Simulation summary

compound	space group	method	result
Y-Ag-Au compound Y6AgAu5	Cmmm, #65	r²SCAN	Fermi-level density of states g(EF) in the presence of SOC 0.53 per eV per atom
Sr-Au-Sn compound Sr3Au4Sn2	C2/m, #12	r²SCAN	Fermi-level density of states g(EF) in the presence of SOC 0.45 per eV per atom
Ag5Au2Zn	Pbam	r²SCAN	Fermi-level density of states g(EF) in the presence of SOC 0.28 per eV per atom
Co-Pt-Zn compound Co2Pt9Zn	P4/mmm, #123	r²SCAN	Fermi-level density of states g(EF) in the presence of SOC 0.78 per eV per atom; cohesive energy including spin-orbit coupling 4.95 eV/atom